Computed values

An O atom (bonded to 2 In and 1 Zn; 2.66 Å from the defect) at interstitial H (charge -1; as H on metal; nearest metals Zn at 1.8 Å, In at 1.9 Å, Ga at 2.6 Å, Zn at 2.7 Å and Ga at 3.4 Å) in amorphous InGaZnO4 of low density (5.53 g/cm³) was studied in LAK on r²SCAN geometries (remark: such values missed their lab check; a learned potential made the glass; usually not the lowest form at this charge), where its ¹⁷O C_Q equals 3.67 MHz.

the reaction Al(CH3)ClF* → AlClF* + CH3* on Al/Ir-terminated IrAl(110) was studied in harmonic transition-state theory on optB88-vdW//rev-vdW-DF2 (remark: the same calculation in rev-vdW-DF2 missed its lab check on barriers; an earlier saddle may be higher), where its log10 kf(200 °C) in s⁻¹ equals 8.5, its log10 kf(300 °C) in s⁻¹ equals 9.2, its log10 kf(400 °C) in s⁻¹ equals 9.8, its log10 of the reverse rate constant in s⁻¹ at 300 °C, per site at unit coverages equals 8.0 and its log₁₀ of the surface reaction probability per collision from the gas phase at 300 °C equals 0.0.

An O atom (bonded to 2 In and 2 Zn; 2.84 Å from the defect) at interstitial H (charge -1; as H on metal; nearest metals Zn at 1.7 Å, In at 1.9 Å, Zn at 2.5 Å, Zn at 3.2 Å and In at 3.3 Å) in In-Zn-O in the amorphous phase (In:Zn at. ratio 1:1) was studied in DFT (r2SCAN) (remark: such values missed their lab check; a learned potential made the glass; usually not the lowest form at this charge), where its ¹⁷O C_Q equals 1.02 MHz and its electric field gradient asymmetry parameter equals 0.88.

Within binary-encounter-Bethe (BEB) theory on Hartree-Fock orbitals with an ωB97M-V threshold, gaseous EtC≡CEt (name: 3-hexyne) (remark: not checked against measurements) is found to have a Maxwellian electron-impact ionization rate coefficient at Te = 2 eV of 4.4e-16 m³/s, a Maxwellian electron-impact ionization rate coefficient at Te = 3 eV of 3.2e-15 m³/s, a Maxwellian electron-impact ionization rate coefficient at Te = 5 eV of 2e-14 m³/s and a Maxwellian electron-impact ionization rate coefficient at Te = 10 eV of 1e-13 m³/s.